First-principles data

r2SCAN shifted to the HSE06 gap+SOC predicts that Na5AmO6 in C2/m has a refractive index at 589 nm (at 21° from a) of 1.90, a refractive index at 589 nm (along b) of 1.90 and a refractive index at 589 nm (at 41° from c) of 1.91.

r2SCAN+rVV10 shifted to the HSE06 gap predicts that C10H6O2S2 in P2_1/c has a refractive index at 589 nm (at 26° from c) of 2.08, a refractive index at 589 nm (at 34° from a) of 2.14 and a refractive index at 589 nm (along b) of 2.19.

r2SCAN+U+rVV10 shifted to the HSE06 gap gives KTi2Br8 in P-1 a refractive index at 589 nm (at 32° from a) of 1.96, a refractive index at 589 nm (at 30° from c) of 1.97 and a refractive index at 589 nm (at 42° from b) of 1.98.

r2SCAN+rVV10 shifted to the HSE06 gap predicts that C6H12O4·H2O in C2 has a refractive index at 589 nm (at 41° from a) of 1.56, a refractive index at 589 nm (along b) of 1.57 and a refractive index at 589 nm (at 28° from c) of 1.59.